DFT results

ZrTiSi2 (Pmn21), -2% uniaxial strain along [001]; PBEsol; unit cell dimension a 3.715 Å; cell length b 6.736 Å; unit-cell edge length c 5.038 Å; crystal density 5.145 g/cc; average nearest-neighbor distance 2.516 Å; smallest first-neighbour distance of zirconium 2.648 Å